At the optB88-vdW level, TaNbS$_{4}$ (P6$_{3}$/mmc) shows a density of states within about 0.4 eV of the Fermi energy of 0.574 states/eV per atom.